crystal & space group & case & method & remark & surface energy per unit area [J/m2] \\
\hline
lanthanum dysprosium oxide (LaDyO3) & Pnma & (001) surface plane & DFT-r2SCAN & - & 1.23 \\
(10-11) ordered Ta0.25Nb0.75N surface & P-6m2 & - & DFT-r2SCAN & - & 2.95 \\
(10-10) SnTa4O11 surface & P6_322 & - & DFT-r2SCAN & - & 1.18 \\
(102) Be2SiC2 surface & P4_2/nmc & - & DFT-r2SCAN & - & 1.60 \\
copper germanium telluride (Cu2GeTe3) & Cc & (13-1) surface plane & r²SCAN+rVV10 & - & 0.47 \\
(100) NaNb2O4 surface & Pnnm & - & DFT-r2SCAN & - & 0.53 \\
(-311) CaHf15O31 surface & P1 & - & DFT-r2SCAN & - & 1.15 \\
C3AsN3F8 & C2/c & (110) surface & r²SCAN+rVV10 & - & 0.11 \\
(10-11) Zr6Ni7Sn6 surface & P3m1 & no spin & DFT-r2SCAN & - & 1.90 \\
TiVGe & P4/nmm & (112) surface & DFT-r2SCAN & - & 2.23 \\
half-Heusler HfIrAs & F-43m & (331) surface & DFT-r2SCAN & - & 1.94 \\
(3-1-21) Pd3S8 surface & R-3 & - & DFT-r2SCAN & - & 0.44 \\
(011) Li12Al13O26 surface & P1 & - & DFT-r2SCAN & may be polar & 1.25 \\
SnNbO4 & Cm & (10-1) surface & DFT-r2SCAN & - & 0.61 \\
Sr2BeAs2 & Pmmn & (012) surface & r²SCAN+rVV10 & - & 0.76 \\
(101) CuZn2AlSe4 surface & I-42m & - & r²SCAN+rVV10 & - & 0.65 \\